Mn2ZnF6 (space group C2/m, #12) by PBE => crystal density 4.08 g/cm3, energy above the convex hull of competing phases 3 meV per atom, cohesive energy (E_coh) 4.08 eV/atom